Calculated properties

[DFT-r2SCAN] monoclinic ZrSn₃O₈ (P2): volumetric mass density = 6.61 g/cm³, ΔE vs. competing phases = 35 meV/atom, E_coh = 5.49 eV atom⁻¹
[DFT-r2SCAN] Rb2Zn2As2Br (I4/mmm), (001) surface: WF = 5.64 eV
[r2SCAN+rVV10] trigonal Rb₂Na₂Sn₂Sb₂BrCl (P3̄m1), (101̄4) slab: γ_surf = 0.44 J m-2
[DFT-r2SCAN] orthorhombic GeSiO₄ (Cmmm), temperature: 300: r2SCAN BTE lattice thermal conductivity along c at 300 K = 67.59 W/m-K, κL(isotopically pure)/κL(natural) − 1 (r2SCAN, 300 K) = 4.7 %
[DFT-r2SCAN] LiLa2O2(AsO4) (P-1), temperature: 300: r2SCAN BTE lattice thermal conductivity along c at 300 K = 3.15 W/m-K
[r2SCAN+rVV10] In4ON3 (I-42m): formation energy per atom = -0.40 eV atom⁻¹
[DFT-r2SCAN] tetragonal OsBeGe (P4/nmm): magnetic moment = 0.00 μ_B/atom
[DFT-r2SCAN] tetragonal HfNb₄N (I4/mmm): V/N = 16.3 Å3/atom
[r2SCAN+U] SmMoO3 (R-3) (remark: 4f moments left out): maximum local magnetic moment = 1.77 μ_B, magnetization = 0.00 T, ferromagnetic stabilization energy relative to the lowest competing magnetic order = -30 meV per magnetic atom
[DFT-r2SCAN] tetragonal Co₂Zn (I4/mmm): magnetic moment = 1.19 μ_B/atom
[PBE0] monoclinic LuMgF₅ (P2₁/c): magnetic moment = 0.00 μ_B/atom
[DFT-r2SCAN] Li2NiOsIr4 (Pmm2): formation energy per atom = -0.09 eV atom⁻¹
[an independent-particle absorption spectrum (r2SCAN+U, shifted to HSE06's gap)] monoclinic Cu₂NiTiO₄ (P2/m), gap: HSE06, wavelength: 589, thickness: 500: computed absorption onset offset E_onset − Eg = 0.12 eV, refractive index at a wavelength of 589 nm = 2.83, Δn at 589 nm = 0.196
[r2SCAN's bands fitted to HSE06's (with spin-orbit coupling)] tetragonal HgCdTe₂ (I4̄2d), temperature: 600, bands: hse06, carriers: holes, doping: 19: HSE06+SOC band gap of the bands used = 0.43 eV
[Boltzmann equation in PET-OMat, on a structure that the potential relaxed and DFT didn't, with Lu's mass set to 150.4] Sm3LuO6 (Ia-3), temperature: 300, mass of: Lu, mass: 150.4: off-diagonal share of the phonon thermal conductivity at 300 K (BTE, machine-learned force field, mass of one atomic species changed) = 9.00 %, relative contribution of four-phonon processes to the scattering of heat-carrying modes at 300 K, from the Boltzmann transport equation with a machine-learned potential and one element's atomic mass modified = 3.0 %, mean free path above which phonons carry half of the heat at 300 K (Boltzmann transport equation, machine-learned potential, altered mass for one element) = 115.9 nm, phonon BTE thermal conductivity in the a direction at 300 K from an ML potential with a modified mass for one atomic species = 8.49 W/m-K, BTE-calculated LTC along the b axis at 300 K using a machine-learned force field with one element assigned a different mass = 8.49 W/m-K, MLIP-based κph parallel to c at 300 K from the Peierls–Boltzmann equation, with one element assigned a different atomic mass = 8.49 W/m-K
[DFT-r2SCAN] cubic Ba₂AlPaO₆ (Fm3̄m), temperature: 300: maximum directional lattice thermal conductivity at 300 K from the Boltzmann transport equation with r2SCAN = 6.44 W/m-K, average LTC at 300 K excluding isotope scattering, from r2SCAN Boltzmann transport calculations = 6.46 W/m-K, τ_4ph⁻¹/τ_tot⁻¹ for heat-carrying modes (r2SCAN-BTE, T = 300 K) = 6.4 %, phonon mean-free-path at a normalised accumulated thermal conductivity of 0.5 at 300 K (Peierls–Boltzmann equation, r²SCAN) = 16.6 nm, aa component of the lattice thermal conductivity tensor at 300 K (BTE with r2SCAN force constants) = 6.44 W/m-K, κL along b at 300 K (r2SCAN, phonon BTE) = 6.44 W/m-K
[TASK] CuPt-ordered InGaP2 (R3m): excess of the minimum direct energy gap over Eg (DFT, TASK functional) = 0.00 eV
[DFT-PBEsol] rhombohedral CaHf₅TiTaCo₇Sb₈ (R3m): volumetric mass density = 9.84 g/cm³, ΔE vs. competing phases = 13 meV/atom, density of states at the Fermi level = 0.08 per eV per atom
[r2SCAN+U] rhombohedral Ni₅MnTi₂O₁₂ (R3): magnetic moment = 0.00 μ_B/atom
[r2SCAN+U] tetragonal NiPtO₄ (P4₁22): elastic shear modulus = 61 GPa, Young's modulus = 155 GPa
[r2SCAN+rVV10] cubic PtAlSn (F4̄3m): V/N = 19.4 Å3/atom
[Boltzmann equation in PET-MAD, on a structure that the potential relaxed and DFT didn't] rhombohedral Mg₂PtTiO₆ (R3), temperature: 300: coherence (tunnelling) conductivity normalised to total κL at 300 K (BTE, MLIP force constants) = 3.56 %, Γ_4ph/Γ_total of heat-carrying modes (300 K, BTE, ML potential) = 4.6 %, phonon mean-free-path at a normalised accumulated thermal conductivity of 0.5 at 300 K (Peierls–Boltzmann equation, ML interatomic potential) = 46.5 nm, κph(300 K) along a from Boltzmann transport with a machine-learned force field = 9.87 W/m-K, κ_lat along the b axis at 300 K from the phonon Boltzmann equation with a machine-learned potential = 9.87 W/m-K, lattice thermal conductivity along the c axis at 300 K (BTE, MLIP) = 8.91 W/m-K
[linear response in PBEsol] tetragonal Tc₅Si₃ (I4/mcm): electron-phonon coupling parameter λel-ph = 1.01
[DFT-HSE06] monoclinic Pb₂SnGeTe₄ (Cm): computed min. direct gap = 0.79 eV